Computed values

Q: What does r2SCAN+rVV10 give for antipolar orthorhombic (Pbca) ZrO2 with Sr on 6.25% of the cation sites and compensating vacancies on 3.12% of the O sites, with the dopants filling adjacent cation planes in turn, normal to the polar phase's b axis (variable-cell relaxation to zero stress, Zr$_{30}$Sr$_2$O$_{62}$ supercell)?
A: The volume per cation is 34.31 Å³.

Q: What does r2SCAN+rVV10 give for ZrO$_2$:Ge (Pca2₁, Ge on 6.25% of cation sites) ((001) thin film, +2% epitaxial strain, one Zr$_{30}$Ge$_2$O$_{64}$ SQS supercell, lowest unconstrained path found for ferroelectric switching of 32 f.u.)?
A: The volume per cation site at the transition state is 34.86 Å³ and the computed band gap (at the transition state) is 4.38 eV.

Task: estimate the r2SCAN+rVV10 result for tetragonal (P42/nmc) Hf0.5Zr0.5O2 with Al on 12.5% of the cation sites and compensating vacancies on 3.12% of the O sites (clamped to the polar phase's (111) plane at -2% biaxial strain, in its own lowest orientation, one quasi-random Hf14Zr14Al4O62 cell) (remark: the tetragonal cell is distorted, and is tetragonal only on average).
Answer: volume per cation 32.47 Å³ and average in-plane normal stress, (σ$_1$ + σ$_2$)/2, tension positive -2.9 GPa

Q: What does r2SCAN+rVV10 give for polar orthorhombic (Pca21) ZrO2 with Ce on 6.25% of the cation sites ((111) film at 0% biaxial strain, one quasi-random Zr30Ce2O64 cell, uniform polarization reversal with oxygen crossing the cation planes, through Pbcm)?
A: The volume per cation site at the transition state is 33.77 Å³ and the computed band gap (at the transition state) is 2.41 eV.

Q: What does r2SCAN+rVV10 give for wurtzite-type Ga$_{0.75}$Sc$_{0.25}$N with aluminum substituted on 33.3% of the cation sites (stress-free, Ga$_{20}$Al$_{16}$Sc$_{12}$N$_{48}$ SQS supercell, one configuration)?
A: The volume per cation is 23.31 Å³, the lattice parameter ratio c/a is 1.574 and the mean wurtzite internal parameter u is 0.3867.

Task: estimate the r2SCAN+rVV10 result for polar orthorhombic (Pca21) ZrO2 with Sn on 25% of the cation sites (stress-free, one quasi-random Zr24Sn8O64 cell).
Answer: volume per cation 34.26 Å³ and average polar anion displacement relative to the fluorite structure 0.217 angstrom

Task: estimate the r2SCAN+rVV10 result for layered hexagonal (held flat) AlN with B on 12.5% of the cation sites (stress-free, one quasi-random Al42B6N48 cell).
Answer: volume per cation 18.99 Å³ and lattice parameter ratio c/a 1.397

Q: What does r2SCAN+rVV10 give for polar orthorhombic (Pca21) HfO2 with Y on 6.25% of the cation sites and compensating vacancies on 1.56% of the O sites ((111) film at -1% biaxial strain, one quasi-random Hf30Y2O63 cell)?
A: The volume per cation is 33.13 Å³, the average polar anion displacement relative to the fluorite structure is 0.278 angstrom and the average in-plane normal stress, (σ$_1$ + σ$_2$)/2, tension positive is -3.8 GPa.

Q: What does r2SCAN+rVV10 give for Zn-Ta co-doped h-BN-like GaN (16.7% Zn, 8.33% Ta of cation sites), constrained to be planar (stress-free, Ga$_{36}$Zn$_8$Ta$_4$N$_{48}$ SQS supercell, one configuration)?
A: The volume per cation is 22.61 Å³ and the lattice parameter ratio c/a is 1.391.

Task: estimate the r2SCAN+rVV10 result for monoclinic P21/c ZrO$_2$ doped with 12.5% Ti on the cation sites (epitaxially strained to the (111) plane of the polar phase at +2% biaxial strain, in its own lowest-energy orientation, single Zr$_{28}$Ti$_4$O$_{64}$ SQS).
Answer: volume per cation 33.30 Å³ and average in-plane normal stress, (σ$_1$ + σ$_2$)/2, tension positive -1.5 GPa

Q: What does r2SCAN+rVV10 give for wurtzite-type ZnO with magnesium substituted on 33.3% of the cation sites ((0001) film, equibiaxial strain -3%, one SQS realization, cell contents Zn$_{32}$Mg$_{16}$O$_{48}$)?
A: The volume per cation is 22.72 Å³, the lattice parameter ratio c/a is 1.692, the mean wurtzite internal parameter u is 0.3678 and the average in-plane normal stress, (σ$_1$ + σ$_2$)/2, tension positive is -6.9 GPa.

Q: What does r2SCAN+rVV10 give for tetragonal (P42/nmc) ZrO2 with Y on 6.25% of the cation sites, Ce on 3.12% of the cation sites and compensating vacancies on 1.56% of the O sites (stress-free, one quasi-random Zr29Y2CeO63 cell)?
A: The volume per cation is 33.91 Å³.

Q: What does r2SCAN+rVV10 give for strontium-doped ZrO$_2$ in the polar Pca2_1 phase, Sr on 6.25% of cation sites with compensating V_O on 3.12% of O sites (stress-free, Zr$_{30}$Sr$_2$O$_{62}$ SQS supercell, one configuration)?
A: The volume per cation is 34.42 Å³ and the average polar anion displacement relative to the fluorite structure is 0.275 angstrom.

Task: estimate the r2SCAN+rVV10 result for polar o-Hf$_{0.5}$Zr$_{0.5}$O$_2$ co-doped on the cation sublattice with Gd (6.25%) and Ta (6.25%) (σ = 0, Hf$_{14}$Zr$_{14}$Gd$_2$Ta$_2$O$_{64}$ SQS (one configuration), lowest path found for P reversal of 32 f.u., no constraint on the path) (remark: 4f levels left out).
Answer: volume per cation site at the transition state 33.87 Å³ and computed band gap (at the transition state) 4.38 eV

Q: What does r2SCAN+rVV10 give for wurtzite-type AlN with scandium substituted on 33.3% of the cation sites ((0001) film, equibiaxial strain +1%, one SQS realization, cell contents Al$_{32}$Sc$_{16}$N$_{48}$)?
A: The volume per cation is 23.16 Å³, the lattice parameter ratio c/a is 1.496, the mean wurtzite internal parameter u is 0.4012 and the average in-plane normal stress, (σ$_1$ + σ$_2$)/2, tension positive is 2.8 GPa.

Task: estimate the r2SCAN+rVV10 result for polar orthorhombic (Pca21) Hf0.5Zr0.5O2 with Mg on 3.12% of the cation sites and compensating vacancies on 1.56% of the O sites ((111) film at -3% biaxial strain, one quasi-random Zr16Hf15MgO63 cell).
Answer: volume per cation 32.43 Å³, average polar anion displacement relative to the fluorite structure 0.284 angstrom and average in-plane normal stress, (σ$_1$ + σ$_2$)/2, tension positive -12.5 GPa

Q: What does r2SCAN+rVV10 give for layered hexagonal (held flat) GaN with Ti on 18.8% of the cation sites and compensating vacancies on 6.25% of the cation sites (stress-free, one quasi-random Ga36Ti9N48 cell)?
A: The volume per cation is 21.95 Å³ and the lattice parameter ratio c/a is 1.362.

Q: What does r2SCAN+rVV10 give for Al,F-codoped t-HfO$_2$ (P42/nmc) with 3.12% Al on the cation sublattice and 1.56% F on the anion sublattice (stress-free, Hf$_{31}$AlO$_{63}$F SQS supercell, one configuration) (remark: the tetragonal cell is distorted, and is tetragonal only on average)?
A: The volume per cation is 33.21 Å³.

Task: estimate the r2SCAN+rVV10 result for Hf$_{0.5}$Zr$_{0.5}$O$_2$ (polar orthorhombic, No. 29) doped with Y on 3.12% of cation sites and H on 1.56% of anion sites (stress-free, Zr$_{16}$Hf$_{15}$YO$_{63}$H SQS supercell, one configuration).
Answer: volume per cation 33.64 Å³ and average polar anion displacement relative to the fluorite structure 0.283 angstrom

Task: estimate the r2SCAN+rVV10 result for Mg-substituted Pbca ZrO$_2$ (antipolar orthorhombic), Mg/(all cations) = 3.12%, compensating O vacancy site fraction = 1.56% (stress-free, Zr$_{31}$MgO$_{63}$ SQS supercell, one configuration).
Answer: volume per cation 33.65 Å³

Q: What does r2SCAN+rVV10 give for wurtzite-type Al$_{0.67}$Sc$_{0.33}$N with lanthanum substituted on 16.7% of the cation sites ((0001) film, equibiaxial strain -2%, one SQS realization, cell contents Al$_{24}$Sc$_{16}$La$_8$N$_{48}$)?
A: The volume per cation is 25.62 Å³, the lattice parameter ratio c/a is 1.576, the mean wurtzite internal parameter u is 0.3899 and the average in-plane normal stress, (σ$_1$ + σ$_2$)/2, tension positive is -4.2 GPa.

Task: estimate the r2SCAN+rVV10 result for rocksalt-structured AlN with substitutional Er at a cation fraction of 41.7% (stress-free, Al$_{28}$Er$_{20}$N$_{48}$ SQS supercell, one configuration).
Answer: volume per cation 22.74 Å³

Task: estimate the r2SCAN+rVV10 result for Al$_{0.67}$Sc$_{0.33}$N:Ti,C (layered hexagonal, planarity enforced, Ti = 4.17% of cations, C = 4.17% of anions) (stress-free, Al$_{30}$Sc$_{16}$Ti$_2$C$_2$N$_{46}$ SQS supercell, one configuration).
Answer: volume per cation 22.03 Å³ and lattice parameter ratio c/a 1.251

Q: What does r2SCAN+rVV10 give for 3.12 cat.% Ge-doped tetragonal Hf$_{0.5}$Zr$_{0.5}$O$_2$ (P42/nmc) with 1.56% uncompensated O vacancies per O site (stress-free, Zr$_{16}$Hf$_{15}$GeO$_{63}$ SQS supercell, one configuration) (remark: the tetragonal cell is distorted, and is tetragonal only on average)?
A: The volume per cation is 33.41 Å³.